First-principles data

When the (100) MgCu₅ surface (space group No. 12) (thickness t = 11.6 Å) is calculated with r2SCAN+D3(BJ)-ATM, the E_vac − E_F is 4.32 eV. We ran DFT (PBEsol) on the (001) Zr₄N₅ surface (space group No. 12) (thickness t = 20.4 Å) and found that its E_vac − E_F is 3.70 eV.